Computed values

[r2SCANh] KLaO2 (R-3m): net magnetization = 0.0 μB per atom
[DFT (PBEsol)] Li2HfWO6 (R3): net magnetization = 0.0 μB per atom